First-principles data

[r²SCAN] monoclinic ordered In0.25Ga0.25Al0.5As0.25Sb0.75 (space group #6), uniaxial strain ∥ [010]: +2%, transverse dimensions constant: average nearest-neighbor distance ⟨dNN⟩ = 2.616 Å, shortest bond length from As to its first coordination sphere = 2.517 Å, maximum distance from As to its first-shell neighbors = 2.597 Å
[MACE-MPA-0 (machine-learned potential)] ScTaO2 (space group Pnnm), +1% biaxial strain in the (100) plane, other dimensions held (remark: doubtful: it relaxed to a cell whose proportions differ from the given one's by over 8%): strain energy = 3.848 meV atom⁻¹, mean in-plane normal stress in the tension-positive convention = 5.232 GPa